{"formula": "orthorhombic CaZrO3", "sg": "Pnma", "xc": "r²SCAN+rVV10", "theoretical density [g/cm3]": 4.65, "energy relative to competing phases [meV atom⁻¹]": -20, "atomization energy per atom [eV/atom]": 6.99, "experiment": "density = 4.621 g/cm³ (perovskite type, X-ray cell volume)"}
{"formula": "barium trimolybdate (BaMo3O10)", "sg": "P21/c", "xc": "r²SCAN+U", "ion-clamped dielectric constant": 4.35, "min. optical phonon freq. [cm-1]": 40, "ω_max(Γ) with LO–TO splitting [cm-1]": 1004, "Reststrahlen band width (Re ε < 0) within 770–1250 cm⁻¹ [cm-1]": 0}
{"formula": "BeK4P2", "sg": "R-3m", "case": "temperature: 300", "xc": "Boltzmann equation in PET-MAD, on a structure that the potential relaxed and DFT didn't", "ratio of coherences' conductivity κ_C to total lattice thermal conductivity at 300 K (Boltzmann equation, machine-learned force field) [%]": 11.98, "four-phonon scattering fraction for heat-carrying phonons at 300 K (BTE, MLIP) [%]": 12.8, "Λ_50 at 300 K (phonon BTE, MLIP) [nm]": 11.9, "a-axis lattice thermal conductivity at 300 K (BTE, machine-learned potential) [W/m·K]": 1.43, "phononic thermal conductivity κ_ph parallel to the crystallographic b axis at 300 K from the BTE with a machine learning potential (MLP) [W/m·K]": 1.43, "c-axis lattice thermal conductivity at 300 K from the Boltzmann transport equation with a machine-learned potential [W/m·K]": 1.42}
{"formula": "Cu5O10As2", "sg": "P-1", "xc": "Boltzmann equation in r²SCAN+U", "remark": "without scattering by spins", "ratio of maximum to minimum directional lattice thermal conductivity at 300 K from the Boltzmann transport equation with r2SCAN+U": 2.70, "r2SCAN+U BTE phonon thermal conductivity κ_ph in the direction of poorest heat conduction at 300 K [W/m·K]": 1.53, "r2SCAN+U direction-averaged lattice thermal conductivity κ_L at 300 K [W/m·K]": 2.80}